Simulation summary

1. SrCaIrGaO6 (Cm), [001] axis strained uniaxially by +2%: r²SCAN maximum atom-resolved spin moment 1.104 μB, energy relative to the unstrained structure 3.067 meV/atom, axial stress under uniaxial loading (tensile positive) 4.434 GPa
2. MgMnF6 (Fm-3m), parallel magnetic moments: optPBE-vdW maximum atom-resolved spin moment 2.636 μB
3. rhombohedral BFO, [1-100]–[11-20] shear strain: +5.4%: r²SCAN maximum atom-resolved spin moment 3.876 μB, energy relative to the unstrained structure 5.799 meV/atom, shear stress τ 2.771 GPa; vs experimental value: unstrained BiFeO3 (perovskite, R3c): ordered moment = 3.7 μB (for Fe, neutron diffraction)
4. KMnVF6 (P312), -1% biaxial strain parallel to (0001): HLE16 maximum atom-resolved spin moment 4.731 μB